{"compound": "MgCdZnO3", "space_group": "P3m1", "method": "DFT-r2SCAN", "formation energy [eV/atom]": -1.87}